Calculated properties

| formula | space group | functional | log₁₀ T_Kondo (in K) | fraction of time with no 4f electrons on Ce within the Kondo model [%] | energy-averaged 4f-shell hybridization (−3 eV ≤ E − E_F ≤ 0) [meV] |
|---|---|---|---|---|---|
| trigonal Al4Ce3Si6 | P-3m1, trigonal | GGA-PBEsol | 1.5 | 2 | 85 |
| hexagonal CeMg6Zn3 | P6/mmm, hexagonal | GGA-PBEsol | 2.2 | 7 | 46 |
| tetragonal CeCo2P2 | I4/mmm, tetragonal | GGA-PBEsol | 3.6 | 37 | 146 |